{"formula": "TiAu5", "sg": "Cmmm", "case": "at 20 GPa", "xc": "LDA", "magnetization M [μ_B/atom]": 0.00}
{"formula": "BaScGeF", "sg": "P4/nmm", "case": "-1% biaxial strain in the (110) plane", "xc": "WC", "average volume per atom [Å³/atom]": 24.3}
{"formula": "V2MoRu intermetallic", "sg": "P4/mmm, #123", "xc": "LAK", "density of electronic states g(E) within roughly 0.2 eV on either side of the Fermi level [states/eV per atom]": 0.382, "mean magnitude of the group velocity on the Fermi surface [10⁵ m/s]": 4.986}
{"formula": "Ti3Sn", "sg": "Cmcm", "xc": "vdW-DF-C09", "average volume per atom [Å³/atom]": 17.5}
{"formula": "KBiTi2O6", "sg": "Pmm2", "xc": "SevenNet-l3i5 (machine-learned potential)", "E_f [eV atom⁻¹]": -2.47}
{"formula": "Ta8Co2SiGe", "sg": "P422", "xc": "r2SCAN", "density [g cm⁻³]": 14.53, "mean distance to the closest neighbouring atom [Å]": 2.571, "cell length a [Å]": 6.174, "unit-cell parameter c [Å]": 4.993, "average distance d_avg from Si to the 10 nearest atoms [Å]": 2.586, "average distance d_avg from Ge to the 10 nearest atoms [Å]": 2.629}
{"formula": "beryllium zinc sulfide (BeZn4S5)", "sg": "I-4m2, #119", "xc": "AM05", "electron effective mass m* [m_0]": 0.21}
{"formula": "tin silicide (SnSi2)", "sg": "I-4m2, #119", "case": "6 GPa", "xc": "PBEsol", "softest optical mode frequency at q = 0 (negative if unstable) [1/cm]": 49.91, "mean phonon thermal conductivity κph at a temperature of 300 K [W/(m K)]": 28.60, "in-plane (⊥ c) lattice thermal conductivity at 300 K [W/(m K)]": 32.49, "κl,avg (300 K, no isotope scattering) [W/(m K)]": 31.07}
{"formula": "Ga4As2BiP", "sg": "I-4", "case": "-0.8% biaxial strain in the (110) plane", "xc": "PET-OMat-S (machine-learned potential)", "softest optical mode frequency at q = 0 (negative if unstable) [1/cm]": 61.40}
{"formula": "Sr4GeTeI2", "sg": "P2/m, #10", "case": "under uniaxial strain of +1.5% in the [100] direction", "xc": "PET-OMAD-S (machine-learned potential)", "softest optical mode frequency at q = 0 (negative if unstable) [1/cm]": 31.47}
{"formula": "Ba2Sc2O5", "sg": "P4/mmm", "case": "at 6 GPa", "xc": "PBEsol", "average volume per atom [Å³/atom]": 14.6}
{"formula": "ScHBrI", "sg": "R3m, #160", "xc": "HSE06+D3(BJ)", "electron effective mass m* [m_0]": 0.98}
{"formula": "chlorotrifluoromethane", "sg": "Cmc2_1, #36", "case": "6 GPa", "xc": "MACE-MPA-0+D3(BJ) (machine-learned potential)", "average volume per atom [Å³/atom]": 12.7}
{"formula": "MgLaPt2Al2 intermetallic", "sg": "P-3m1, #164", "xc": "r2SCAN", "density of electronic states g(E) within roughly 0.2 eV on either side of the Fermi level [states/eV per atom]": 0.554, "orientationally averaged unscreened plasma frequency [eV]": 4.534, "basal-plane Drude plasma energy ħω_p [eV]": 5.263, "ħω_p,c [eV]": 2.506, "direction-averaged ρλ [10⁻¹⁶ Ω m²]": 14.52, "ρλ figure of merit for basal-plane transport [10⁻¹⁶ Ω m²]": 11.39}
{"formula": "Ba2AlNbO6", "sg": "Fm-3m", "xc": "LDA", "ε∞ (isotropic average)": 4.926, "directionally averaged long-wavelength refractive index": 2.219, "signed birefringence (nε − nω)": 0.000}
{"formula": "sodium ruthenium fluoride (NaRuF6)", "sg": "R-3, #148", "case": "+1% equibiaxial strain in (0001), other strain components zero", "xc": "LDA", "maximum local spin moment [μB]": 2.029}